DFT results

* Yb-doped wurtzite AlN with Yb on 16.7% of cation sites, fully relaxed, single Al40Yb8N48 SQS: r²SCAN+rVV10 longitudinal sound speed along c at open circuit 8.23 km/s
* Dy-doped wurtzite GaN with Dy on 25% of cation sites, fully relaxed, single Ga36Dy12N48 SQS: r²SCAN (remark: not checked against measurements) longitudinal sound speed along c at open circuit 6.24 km/s
* wurtzite AlN with Dy on 16.7% of the cation sites, stress-free, one quasi-random Al40Dy8N48 cell: r²SCAN+rVV10 longitudinal sound speed along c at open circuit 8.40 km/s
* wz-GaN:Mg,Hf with 12.5% Mg and 12.5% Hf as percentages of all cation sites, fully relaxed, single Ga36Mg6Hf6N48 SQS: r²SCAN+rVV10 (remark: not checked against measurements) longitudinal sound speed along c at open circuit 6.82 km/s
* wz-GaN:Mg,Si with 16.7% Mg and 16.7% Si as percentages of all cation sites, fully relaxed, single Ga32Mg8Si8N48 SQS: PBEsol (remark: not checked against measurements) longitudinal sound speed along c at open circuit 8.22 km/s
* Ga-doped wurtzite Al0.67Sc0.33N with Ga on 16.7% of cation sites, (0001) film, ε_xx = ε_yy = +3%, single SQS cell (Al24Sc16Ga8N48): LDA (remark: not checked against measurements) longitudinal sound speed along c at open circuit 7.76 km/s
* wurtzite Al0.67Sc0.33N with Be on 4.17% of the cation sites and O on 4.17% of the anion sites, stress-free, one quasi-random Al30Sc16Be2N46O2 cell: r²SCAN longitudinal sound speed along c at open circuit 8.83 km/s
* Sc-doped wurtzite AlN with Sc on 50% of cation sites, fully relaxed, single Al24Sc24N48 SQS: r²SCAN+rVV10 longitudinal sound speed along c at open circuit 7.96 km/s
* wz-AlN:Zn,Si with 16.7% Zn and 16.7% Si as percentages of all cation sites, (0001) film, ε_xx = ε_yy = +2%, single SQS cell (Al32Zn8Si8N48): PBEsol (remark: not checked against measurements) longitudinal sound speed along c at open circuit 9.61 km/s
* Yb-doped wurtzite AlN with Yb on 8.33% of cation sites, fully relaxed, single Al44Yb4N48 SQS: LDA longitudinal sound speed along c at open circuit 9.23 km/s
* wz-AlN:Mg,Si with 8.33% Mg and 8.33% Si as percentages of all cation sites, fully relaxed, single Al40Mg4Si4N48 SQS: r²SCAN+rVV10 longitudinal sound speed along c at open circuit 10.94 km/s
* Sc-doped wurtzite AlN with Sc on 33.3% of cation sites, (0001) film, ε_xx = ε_yy = +1%, single SQS cell (Al32Sc16N48): LDA (remark: not checked against measurements) longitudinal sound speed along c at open circuit 8.40 km/s
* B-doped wurtzite Al0.67Sc0.33N with B on 2.08% of cation sites, fully relaxed, single Al31Sc16BN48 SQS: LDA longitudinal sound speed along c at open circuit 8.60 km/s
* wurtzite Al0.75Sc0.25N alloyed with Mg at 4.17% of the metal sites and O at 4.17% of the non-metal sites, fully relaxed, single Al34Sc12Mg2N46O2 SQS: r²SCAN longitudinal sound speed along c at open circuit 9.26 km/s
* Sb-doped wurtzite GaN with Sb on 4.17% of cation sites, fully relaxed, single Ga46Sb2N48 SQS: r²SCAN+rVV10 (remark: not checked against measurements) longitudinal sound speed along c at open circuit 7.74 km/s
* wz-GaN:Mg,Nb with 33.3% Mg and 16.7% Nb as percentages of all cation sites, fully relaxed, single Ga24Mg16Nb8N48 SQS: HSE06 (remark: not checked against measurements) longitudinal sound speed along c at open circuit 6.77 km/s
* wurtzite GaN with Yb on 4.17% of the cation sites, stress-free, one quasi-random Ga46Yb2N48 cell: r²SCAN+rVV10 (remark: not checked against measurements) longitudinal sound speed along c at open circuit 7.73 km/s
* wurtzite Zn0.67Mg0.33O doped with Ce (4.17% of cation sites), charge-compensated by cation vacancies (4.17% of cation sites), fully relaxed, single Zn28Mg16Ce2O48 SQS: PBEsol (remark: not checked against measurements) longitudinal sound speed along c at open circuit 5.57 km/s
* wz-AlN:Zn,Ge with 12.5% Zn and 12.5% Ge as percentages of all cation sites, fully relaxed, single Al36Zn6Ge6N48 SQS: LDA longitudinal sound speed along c at open circuit 9.77 km/s
* wurtzite Ga0.75Sc0.25N with La on 12.5% of the cation sites, stress-free, one quasi-random Ga30Sc12La6N48 cell: LDA (remark: not checked against measurements) longitudinal sound speed along c at open circuit 6.40 km/s
* cation-substituted wurtzite AlN with 12.5 Mg and 12.5 Hf atoms per 100 cation sites and the dopants filling neighboring c-plane layers one at a time, Al36Mg6Hf6N48 supercell, zero stress: r²SCAN longitudinal sound speed along c at open circuit 8.77 km/s
* wurtzite GaN with Zn on 4.17% of the cation sites and Nb on 2.08% of the cation sites, stress-free, one quasi-random Ga45Zn2NbN48 cell: r²SCAN (remark: not checked against measurements) longitudinal sound speed along c at open circuit 7.96 km/s
* wz-AlN:Sr,Ti with 4.17% Sr and 4.17% Ti as percentages of all cation sites, fully relaxed, single Al44Sr2Ti2N48 SQS: HSE06 longitudinal sound speed along c at open circuit 10.26 km/s
* layer-ordered wurtzite GaN with Sc on 50% of cation sites, all in every second (0001) cation layer, Ga24Sc24N48 supercell, zero stress: LDA (remark: not checked against measurements) longitudinal sound speed along c at open circuit 6.86 km/s